Simulation summary

compound & space group & case & functional & result \\
\hline
HfPtGe & P31m & neutral Hf vacancy, 27-atom cell & DFT-r2SCAN & density of states N(E) averaged over approximately EF ± 0.4 eV 0.383 states/eV per atom \\
cadmium zinc oxide CdZnO2 & P-4m2, no. 115 & mercury atom occupying a zinc lattice site, 1 in 8 & BEEF-vdW & energy of substitution 2.8 eV \\